Simulation summary

| Crystal | Space group | Case | Method | Result |
|---|---|---|---|---|
| half-Heusler NbCoSn(110) surface | - | 6.2 Å thick | PBEsol | surface energy 2.38 J/m2 |
| Ir4Ni2Pd2Ge3Si5 | Pm | - | PBEsol | density of states within about 0.4 eV of the Fermi level 0.310 states/eV per atom; energy of mixing from Ir4Ni4Ge3Si5 and Ir4Pd4Ge3Si5 in the Pm structure 8.643 meV/atom |